Simulation summary

An In atom (neighbours O at 2.07, 2.10, 2.18, 2.20 and 2.21 Å; nearest metal Zn at 2.98 Å; 4.49 Å from the defect) at an O vacancy (charge +1; the missing O was bonded to 1 In, 1 Ga and 2 Zn; nearest metals Ga at 1.8 Å, Zn at 1.9 Å, In at 2.5 Å, Zn at 2.8 Å and Ga at 3.6 Å) in melt-quenched amorphous InGaZnO4 (quench rate 3 K/ps) was studied in LAK on r²SCAN geometries (remark: a learned potential made the glass; it may ionize in a larger cell; this form is never the stable one in HSE06), where its integrated s spin density within the atom's PAW sphere equals 0.005 electrons, its np↑ − np↓ within the atomic PAW sphere equals 0.002 electrons and its l = 2 spin population in the atom's PAW augmentation sphere equals 0.001 electrons.